DFT results

HSE06 ΔSCF on r2SCAN+rVV10 geometries predicts that a surface Ge atom (bonded to Si and 2 Ge, and to O of the adsorbate; 3.3 Å below the adsorbate-free surface's top heavy atom) beside reacted O2 (split into O (on Si) and O (on Ge and Si)) on clean, dimerized Si0.5Ge0.5(100) with p(2x2) dimer buckling (areal coverage of 0.82 per square nanometer) (remark: one random arrangement of the alloy; a 3p hole stands in for the 3d one; other products may be lower) has a core-level Ge 3d5/2 binding energy (from the vacuum level of the adsorbate-free surface, calibrated to one measured line) of 34.58 eV and a core-level Ge 3d5/2 binding-energy shift (relative to the substrate's own line) of 0.65 eV.
r2SCAN ΔSCF on r2SCAN+rVV10 geometries gives a surface Ge atom (bonded to Cl and 2 Ge, and to O of the adsorbate; 1.7 Å below the adsorbate-free surface's top heavy atom) beside reacted RuO4 (inserted into a surface bond) on 2×1-reconstructed Ge(100) slab with both atoms of every dimer singly Cl-terminated (areal coverage of 0.78 per square nanometer) (remark: its lab check passed, but had no case like this; a 3p hole stands in for the 3d one; other products may be lower) a core-level Ge 3d5/2 binding energy (from the vacuum level of the adsorbate-free surface, calibrated to one measured line) of 36.38 eV, a core-level Ge 3d5/2 binding-energy shift (relative to the substrate's own line) of 1.14 eV, an initial-state part of the Ge 3d5/2 shift (relative to the substrate's own line) of 0.75 eV and a final-state (screening) part of the Ge 3d5/2 shift (relative to the substrate's own line) of 0.39 eV.